A Va_P⁰ center in tetragonal V5B2P in I4/mcm (32-site supercell, all Δμ = 0 relative to the elemental phases) was studied in HSE06 (remark: doubtful: it includes the strain energy of another functional's geometry), where its formation energy equals 6.68 eV.
Within PBEsol, a Va_V⁰ center (site 1 of 3) in orthorhombic V5Cr in Cmmm (24-atom host supercell, Cr-rich regime) is found to have a formation energy of 3.34 eV.
A Va_Cu⁰ center (site 4 of 11) in monoclinic Cu11Sb3 in Pm (28-atom host supercell, Cu-rich regime) was studied in r2SCAN+SOC (remark: doubtful: it includes the strain energy of another functional's geometry), where its formation energy equals 0.28 eV.
A Ba_i⁰ center in hexagonal BaCdOPo in P6_3mc (32-site supercell, all Δμ = 0 relative to the elemental phases) was studied in WC (remark: doubtful: it includes the strain energy of another functional's geometry), where its formation energy equals 1.70 eV.
Within LDA, an O_i⁰ center in cubic BaCuAs in P2_13 (24-site supercell, all Δμ = 0 relative to the elemental phases) (remark: doubtful: it includes the strain energy of another functional's geometry) is found to have a formation energy of -3.08 eV.
A Te_Se⁰ center in triclinic K2Sb2SeTe3 in P1 (32-site supercell, all Δμ = 0 relative to the elemental phases) was studied in optB88-vdW (remark: doubtful: it includes the strain energy of another functional's geometry), where its formation energy equals 0.44 eV.
A Va_Cd⁰ center (site 4 of 5) in rhombohedral Cd5Zn3Se2Te6 in R3m (48-site supercell, all Δμ = 0 relative to the elemental phases) was studied in MACE-MPA-0+D3(BJ) (machine-learned potential), where its formation energy equals 1.51 eV.
A neutral Pt-on-Ti antisite (13-fold site) in Ti3Pt4Si4 in C2/m (33-atom cell, from the pure elements) was studied in r2SCAN, where its formation energy equals 1.66 eV.
Within mBEEF, a Va_Pd⁰ center in cubic Y2PdGa in Fm-3m (32-site supercell, all Δμ = 0 relative to the elemental phases) (remark: doubtful: it includes the strain energy of another functional's geometry) is found to have a formation energy of 2.25 eV.
Within HSE06, a B_i⁰ center in tetragonal MgHfPt14 in P4/mmm (32-site supercell, all Δμ = 0 relative to the elemental phases) (remark: doubtful: it includes the strain energy of another functional's geometry) is found to have a formation energy of -0.83 eV.
A Va_Ag⁰ center (6-fold site) in cubic LaAg5 in F-43m (24-atom host supercell, La-rich regime) was studied in WC (remark: doubtful: it includes the strain energy of another functional's geometry), where its formation energy equals 0.94 eV.
Within SevenNet-0 (machine-learned potential), a Va_B⁰ center in tetragonal Ta2FeB2 in P4/mbm (30-site supercell, all Δμ = 0 relative to the elemental phases) is found to have a formation energy of 2.11 eV.
Within r2SCAN-L, a Ge_Te⁰ center (site 2 of 2) in rhombohedral Sc8Ge3BiTe4 in R-3m (32-site supercell, all Δμ = 0 relative to the elemental phases) (remark: doubtful: it includes the strain energy of another functional's geometry) is found to have a formation energy of 1.83 eV.
A Ti_Hf⁰ center in monoclinic HfTiS2Se2 in C2/m (36-site supercell, all Δμ = 0 relative to the elemental phases) was studied in HSE06+D3(BJ) (remark: doubtful: it includes the strain energy of another functional's geometry), where its formation energy equals 1.02 eV.
Within LDA, a neutral Ga-on-Se antisite (site 2 of 4) in In3GaSe2S2 in P3m1 (48-atom cell, from the pure elements) (remark: doubtful: it includes the strain energy of another functional's geometry) is found to have a formation energy of 2.56 eV.
Within PBEsol, a Va_In⁰ center (9-fold site) in tetragonal PtIn5 in I4/mcm (24-atom host supercell, Pt-rich regime) (remark: doubtful) is found to have a formation energy of 0.40 eV.
Within r2SCAN, a neutral Ga vacancy (site 2 of 3) in Ga3BN2As2 in Cm (32-atom cell, from the pure elements) is found to have a formation energy of 2.61 eV.
A neutral N interstitial in PtPd5 in C2/m (36-atom cell, Pt-rich) was studied in r2SCAN+SOC (remark: doubtful: it includes the strain energy of another functional's geometry), where its formation energy equals 1.47 eV.
A Mg_Ir⁰ center (14-fold site) in tetragonal Mg2Ir5B2As in P4/mbm (40-site supercell, all Δμ = 0 relative to the elemental phases) was studied in OFR2 (remark: doubtful: it includes the strain energy of another functional's geometry), where its formation energy equals 0.74 eV.
A Va_P⁰ center (site 1 of 2) in orthorhombic In8P5As2Sb in Amm2 (32-site supercell, all Δμ = 0 relative to the elemental phases) was studied in PET-OMat-S (machine-learned potential), where its formation energy equals 2.18 eV.
Within LDA, a Va_In⁰ center (site 1 of 2) in tetragonal Au2In2BiSb in P-4m2 (24-site supercell, all Δμ = 0 relative to the elemental phases) is found to have a formation energy of 1.41 eV.
A Ti_i⁰ center in triclinic Hf2Ti2N3 in P-1 (35-site supercell, all Δμ = 0 relative to the elemental phases) was studied in MS-PBEl (remark: doubtful: it includes the strain energy of another functional's geometry), where its formation energy equals 6.30 eV.
Within r2SCAN, a neutral Cu vacancy in MgSc4Ir2Cu in R-3m (32-atom cell, from the pure elements) is found to have a formation energy of 0.46 eV.
Within PET-OMat-S (machine-learned potential), a Va_Se⁰ center (site 3 of 3) in monoclinic Nb2W2S5Se3 in Cm (24-site supercell, all Δμ = 0 relative to the elemental phases) (remark: doubtful: it includes the strain energy of another functional's geometry) is found to have a formation energy of 3.10 eV.